Simulation summary

* Sr2Pd6BSi (space group C2/m), neutral O interstitial, 30-atom cell, from the pure elements: HSE06 (remark: doubtful: it includes the strain energy of another functional's geometry) ΔEf -1.94 eV